Computed values

CdZn3Se4 [P-43m]
functional: MACE-MPA-0 (machine-learned potential)
average volume per atom: 25.3 Å³/atom

orthorhombic LaLuAl2O6 [Imm2]
functional: PBEsol
lattice parameter along the a axis: 5.295 angstrom
cell length b: 7.471 angstrom
c-axis lattice parameter: 5.298 angstrom
ρ: 7.349 g/cm³
mean nearest-neighbour (NN) spacing: 1.978 angstrom